Simulation summary

Si adatom on the terminating Si layer of C11b-phase MoSi2(112), outermost atoms shifted to the lowest-energy configuration found without enlarging the as-cut cell
functional: PBEsol + transition-state theory with r²SCAN vibrations
remark: the same calculation in r2SCAN missed its lab check on pure metals' adatoms; a lower path may exist; may depend on the cell's size; this form of the face wouldn't be stable in equilibrium
log10 of the defect diffusivity along [11-1] in cm²/s at 300 °C: -9.8